formula; space group; system; theory; near-Fermi-level density of states (DOS, window half-width ≈ 0.4 eV) [states/eV per atom]
Ag2NiSn; No. 129; Ag(Sn)× defect, supercell size: 32 atoms; r2SCAN; 0.440
cubic niobium carbide; -; V(Nb)× defect, supercell size: 32 atoms; PBE; 0.352
Hf3TiN4; Pm-3m; -; LDA; 0.372
germanium-IV; -; V(Ge)× defect, supercell size: 32 atoms; LDA; 0.243